DFT results

CoZn3 in P42/mnm, no. 136 by GGA-PBEsol -> total magnetic moment per atom 0.0 μB per atom
In2LuPt in P4/mmm, no. 123 by GGA-PBEsol -> lattice parameter along the a axis 4.232 Å, cell length c 4.524 Å, density ρ 12.29 g/cm^3, average nearest-neighbour interatomic distance 2.992 Å
AlIn2O6Sc in Cm, no. 8, (010) biaxial strain, ε = -1% by DFT-LDA -> strain energy per atom 2.447 meV/atom, avg. in-plane stress (+ = tension) -3.476 GPa
Pb2STe in R-3m, no. 166 by GGA-PBEsol -> theoretical band gap 0.4 eV
Si3W2Zr3 in P63/mcm, no. 193, under +3.6% shear between [11-20] and [1-100] by PET-OMat-S (machine-learned potential) -> strain energy per atom 6.009 meV/atom, shear stress σ_s 3.139 GPa
O5SnW in Pmm2, no. 25 by GGA-PBE -> E_f -1.7 eV/atom
Ga2InO6Sc in P-3m1, no. 164 by HSE03 -> theoretical min. direct gap 3.410 eV
HfN6Zr5 in P-6m2, no. 187, (11-20) biaxial strain, ε = -2.4% by PET-OMat-S (machine-learned potential) -> mean atomic volume 12 A^3/atom